Compound  System  Method  Shortest Ga–O bond distance to the ligand's carboxyl O [Å]  Longest Ga–O(carboxyl) bond length [Å]  Distance between gallium and the coordinated water oxygen [Å]
Ga(C$_3$H$_2$O$_4$)$_2$(H$_2$O)$_2$⁻ (aq)  octahedral, singlet, ligand bound by 4 carboxyl O; ligand, in any protonation state: malonate  B3LYP-D4/C-PCM with no outer waters  1.941  1.953  2.091